Calculations on tetragonal (P42/nmc) HfO2 with Zn on 9.38% of the cation sites and compensating vacancies on 4.69% of the O sites (stress-free, one quasi-random Hf29Zn3O61 cell) with r²SCAN+rVV10 (remark: the tetragonal cell is distorted, and is tetragonal only on average) yield a V/N_cation of 32.72 Å^3.
Calculations on gaseous TaF3Cl (name: chlorotrifluorotantalum) with binary-encounter-Bethe (BEB) theory on Hartree-Fock orbitals with an ωB97M-V threshold (remark: not checked against measurements; Hartree-Fock's electronic state may differ from DFT's) yield a ⟨σ_ion v⟩ for Maxwellian electrons at kT_e = 2 eV of 1.4e-16 m³/s, a ⟨σ_ion v⟩ for Maxwellian electrons at kT_e = 3 eV of 1.1e-15 m³/s, a ⟨σ_ion v⟩ for Maxwellian electrons at kT_e = 5 eV of 7.8e-15 m³/s and a ⟨σ_ion v⟩ for Maxwellian electrons at kT_e = 10 eV of 4.8e-14 m³/s.
With r²SCAN, we obtain for an O atom (bonded to 2 In and 1 Zn; 3.57 Å from the defect) at an O vacancy (charge 0; the missing O was bonded to 2 Ga and 3 Zn; nearest metals Zn at 1.7 Å, Ga at 1.7 Å, Ga at 2.3 Å, Zn at 2.4 Å and Zn at 2.5 Å) in low-density a-InGaZnO4 model with ρ = 5.53 g·cm⁻³ (remark: not checked against measurements; a learned potential made the glass; with the core hole its sign may differ) an initial-state contribution to the O 1s binding energy shift from the average over O atoms in the defect-free film of -0.27 eV and an initial-state O 1s core-level binding energy shift relative to the same atom in the defect-free structure of 0.18 eV.
Calculations on a free-standing ZrO2 slab (parent phase: monoclinic P21/c, orientation: (-111), cation layers: 6) (clean surfaces, 2 Y substituting for Zr and 1 O vacancy per 44 Å² cell, dopants in the surface cation layer) with one-shot HSE06 on r²SCAN+rVV10 orbitals and geometries (remark: the same calculation in r2SCAN+rVV10 missed its lab check) yield a segregation energy relative to the middle of the film (negative = favorable) of -0.986 eV per Y.
Calculations on the point defect Mn_i in cubic C (Fd-3m) (defects of charge +1 at 1×10²⁰ cm⁻³, 300 K, single-mode relaxation time approximation, no scattering by free electrons or holes) with PBEsol (partly with r²SCAN force constants) + T-matrix and Boltzmann transport (remark: the same calculation in r2SCAN missed its lab check on dopants that give free carriers; from a small supercell, whose images affect the defect strongly; rough, as a distortion around the defect is nearly unstable) yield a frequency up to which the spectral thermal conductivity integrates to 50% of κ_lat of 3.7 THz and a MFP below which phonons contribute 50% of the lattice thermal conductivity of 360 nm.
Calculations on an O vacancy holding one H (charge 0; as H on metal; the missing O was bonded to 1 Ga and 3 Zn; nearest metals Ga at 1.9 Å, Zn at 2.4 Å, Zn at 2.6 Å, Ga at 2.8 Å and Zn at 2.9 Å) in amorphous Ga-Zn oxide (Ga:Zn = 1:1) with r²SCAN (remark: not checked against measurements; a learned potential made the glass; this form is never the stable one in HSE06) yield a standard deviation of the full EPR spectrum due to In, Ga and H hyperfine splittings of 2.5 mT, a second-moment width √M2 of the full In, Ga and H ESR hyperfine envelope omitting the nucleus with the largest share of M2 of 1.2 mT and a participation ratio (PR) of the spin density as a fraction of a roughly 160-atom cell of 0.050.
Calculations on the point defect Hf_Al in Al2MgO4 spinel (Fd-3m) (each chemical potential set to the energy per atom of the pure element) with r²SCAN with HSE06 band edges (remark: not checked against measurements) yield a midgap formation energy of -0.04 eV and a most stable charge state with the Fermi level at midgap of 1 e.
With HSE, we obtain for C on O's site in β-Ga2O3 (C2/m) (on the O site with 3 Ga neighbours at a mean 1.91 Å, net spin 0 μB at charge +2 and 1 μB at charge +1, in a metastable form at charge +1) (remark: one charge is never the lowest (negative U); such values missed their lab check) a structural relaxation energy of the q = +2 state from the atomic positions of the q = +1 state of 1.39 eV, a Huang–Rhys factor in charge state +2, starting from the geometry of charge state +1 of 36, an effective phonon frequency ħΩ for charge state +2 in the +2/+1 configuration coordinate diagram of 34 meV, a structural relaxation energy of the q = +1 state from the atomic positions of the q = +2 state of 1.29 eV, a Huang–Rhys factor in charge state +1, starting from the geometry of charge state +2 of 35 and an effective phonon frequency ħΩ for charge state +1 in the +2/+1 configuration coordinate diagram of 31 meV.
With PBEsol ΔSCF on HSE06 geometries, we obtain for a Si atom (bonded to 3 O at 1.61 to 1.64 Å and 1 Si at 2.31 Å; 1.5 Å from the defect's centre; 2.1 Å into the amorphous SiO2 from the interface) at an O vacancy (charge 0; 2.5 Å into the amorphous SiO2 from the interface) in a stack of SiO2-on-silicon system with (110) substrate orientation (remark: atoms' shifts narrowly missed their lab check; one small model of the interface; the frozen core made Si's shifts 12% too large in test molecules) a defect-induced shift in the Si 2p binding energy of the same atom of -0.74 eV, an initial-state Si 2p binding energy shift relative to the same atom in the defect-free structure of -0.35 eV and a final-state term of ΔEB(Si 2p) relative to the same atom in the defect-free model of -0.39 eV.
Calculations on a freestanding (110) thin film (t = 0.67 nm) of cubic Rh (Fm-3m) (5 atomic layers thick, top surface covered by an ordered oxygen overlayer at 9.8 atoms nm⁻²) with r²SCAN (remark: not checked against measurements; magnetic here, unlike the bulk, perhaps spuriously) yield an energy of adsorption per oxygen atom from 1/2 O2, negative when bound, neglecting zero-point vibrations of -1.61 eV.
Calculations on the point defect N_O in ZnO (charge +1, spin 1, about C1 symmetry, nucleus: Zn with 3 O at 1.93 to 1.96 Å and 1 N at 2.01 Å, 2.01 Å from the atom with the most spin, mean of 2 alike) with PBEsol on HSE06 geometries (remark: this charge is never the stable one) yield a spin-up minus spin-down electron count in the atom's Voronoi cell of 0.047 electrons.
With non-spin-polarized r²SCAN+rVV10//rev-vdW-DF2, we obtain for the reaction AlH(CH3)2* → AlH(CH3)* + CH3* on RuAl(100) (remark: the same calculation in rev-vdW-DF2 missed its lab check; these minima needn't be the lowest) an Ea,fwd (from the adjacent pre-TS minimum) of 0.807 eV and a transition-state energy relative to the local minimum just after it on the reaction path of -0.018 eV.
Calculations on W_4 on clean Ti-terminated TiN(111) (prior to any reaction with the substrate) with GGA-PBEsol (remark: the same calculation in r2SCAN+rVV10 missed its lab check; includes a change of the slab's own moment; the slab's magnetism may be an artefact) yield an energy of the heaped or upright form less the flat-lying form of 1.36 eV.
Calculations on the reaction Ru(tmm)(CO)3 → Ru(tmm)(CO)2* + CO* (Ru(tmm)(CO)3 = tricarbonyl(trimethylenemethane)ruthenium) on clean Mo(110) surface (A = 1.12 nm², P = 10 Pa) with transition-state theory on optB88-vdW//r²SCAN+rVV10 (remark: r2SCAN+rVV10 missed its lab check on sticking probabilities; a lower path may exist; the adsorbed molecule has a nearly broken bond) yield a log10(k/s⁻¹) from the adsorbed state at 250 °C of 9.9.
With r²SCAN, we obtain for Pb at the Σ9 symmetric tilt grain boundary with [1-10] tilt axis and (221) habit plane in fcc Au (on the Au site under the strongest compression, 1 solute/0.77 nm²) (remark: this method missed its lab check) a solute binding energy relative to a substitutional site in bulk Au, negative if bound of -0.06 eV.
Calculations on the gas-phase dissociative ionization e⁻ + LaMe2(OH) → LaMe(OH) + CH3⁺ + 2 e⁻ with PBE0-D3(BJ)//ωB97X-D3(BJ) (remark: not checked against measurements) yield an Eth (thermochemical, 0 K) of 12.51 eV.